Calculated properties

With DFT-r2SCAN, we obtain for a Zn atom (bonded to 3 O; to 4 O without the defect; 2.44 Å from the defect) at an O vacancy holding one H (charge +1; as H on metal; the missing O was bonded to 1 Ga and 2 Zn; nearest metals Ga at 1.8 Å, Zn at 1.9 Å, Zn at 2.4 Å, Zn at 3.3 Å and Zn at 3.4 Å) in a-Ga-Zn-O (cation ratio Ga:Zn = 1:2) (remark: such values missed their lab check; a learned potential made the glass) a quadrupole coupling C_Q of ⁶⁷Zn of 57.5 MHz and a field-gradient asymmetry η of 0.12.